Calculations on Ta at the hcp Ru Σ7 (21-30)[0001] symmetric tilt GB (one solute atom per 0.61 nm²) with RPBE (remark: the same calculation in r2SCAN missed its lab check) yield a ΔE_seg for the most stable segregation site, bulk Ru substitutional reference (negative = attractive) of -0.97 eV.